{"compound": "Pb adatom on Mo(110)", "method": "r2SCAN+rVV10", "d_min(adatom–Mo) at the saddle point of the lowest-energy hopping path [Å]": 2.84, "adatom z coordinate at the saddle point of the easiest hop, with the clean surface's topmost atom at z = 0 [Å]": 2.43, "Bader charge at the saddle point of the lowest-barrier hop [e]": 0.05, "absolute value of the Hirshfeld-projected spin moment on the adatom, easiest-hop TS [μ_B]": 0.00}